First-principles data

According to HSE06-D3(BJ)//r²SCAN+rVV10, the reaction Br* + H* → HBr(g) (recombinative desorption) at two neighbouring rebonded atoms at a step's foot (Si-Br and Si-H) on otherwise Cl-covered Si(001)-2×1 with rebonded SB steps (4.73 nm² cell) (remark: r2SCAN+rVV10 missed its lab check on barriers; the saddle may be that of another motion) has an activation energy of 2.86 eV, an energy barrier of the reverse surface reaction, from adsorbed products of 0.05 eV and an overall energy barrier including desorption (largest rise from any state to a later one) of 3.25 eV. According to rev-vdW-DF2//r²SCAN+rVV10, the etch step (*O)2SiF(OH) + HCl(g) → (*O)SiClF(OH) + *OH (HCl breaking the Si-O back bond) on α-quartz SiO2(0001) with 9.7 geminal silanols per nm² (1.44 nm² cell) (remark: r2SCAN+rVV10 missed its lab check on barriers; a higher saddle may lie on the way; the saddle covers only part of the step) has an intrinsic activation energy (relative to the adsorbed reactant) of 1.70 eV, a transition-state energy relative to the separated reactants of 1.43 eV, a reverse reaction barrier of 0.62 eV and a largest cumulative energy rise between any state and a later one on the reaction pathway of 1.70 eV.